TASK predicts that Ti<sub>5</sub>WMn<sub>4</sub> (space group P4/mmm, No. 123) (external pressure of 8 GPa) has a D(E) averaged from about 0.2 eV below to about 0.2 eV above E<sub>F</sub> of 0.996 states/eV per atom. MS2 gives delta1-molybdenum mononitride a D(E) averaged from about 0.2 eV below to about 0.2 eV above E<sub>F</sub> of 0.539 states/eV per atom and a ⟨v<sub>F</sub>⟩ of 6.453 10⁵ m/s. DFT-PBEsol predicts that CdRhCl6 (space group R-3) has a D(E) averaged from about 0.2 eV below to about 0.2 eV above E<sub>F</sub> of 0.721 states/eV per atom. DFT-PBEsol gives Ca<sub>2</sub>IrBiO<sub>6</sub> (space group R-3, No. 148) a D(E) averaged from about 0.2 eV below to about 0.2 eV above E<sub>F</sub> of 0.593 states/eV per atom, a Hill-averaged shear modulus G<sub>H</sub> of 49.39 GPa, a VRH Young's modulus of 130.7 GPa, a VRH Poisson's ratio of 0.323, a longitudinal wave speed c<sub>L</sub> in a polycrystal of 5.126 km s⁻¹ and a transverse elastic wave velocity in the polycrystal of 2.622 km s⁻¹.